With r2SCAN+rVV10, we obtain for BaRh4Bi12 (Im-3) a Ba 5d projected DOS at the Fermi level (states/eV per Ba atom) of 0.24, a Rh 4d projected DOS at the Fermi level (states/eV per Rh atom) of 0.82, a Bi 6s projected DOS at the Fermi level (states/eV per Bi atom) of 0.10 and a Bi 6p projected DOS at the Fermi level (states/eV per Bi atom) of 0.36.